DFT results

bare Ir(111), surface Ir atom (bonded to 9 Ir, and to N of the adsorbate; 0.1 Å above the adsorbate-free surface's top heavy atom; one of 3 alike) beside reacted Sn(NMe2)4 (split into C6H18N3Sn (on Ir) and C2H6N (on Ir)), coverage 0.98 per nm² by PBEsol ΔSCF on r2SCAN+rVV10 geometries (remark: its lab check passed, but had no case like this; other products may be lower) -> Ir 4f7/2 core-level binding energy (CLBE, Fermi-level reference, aligned to one measured peak) 60.66 eV, Ir 4f7/2 binding energy shift relative to the substrate peak -0.14 eV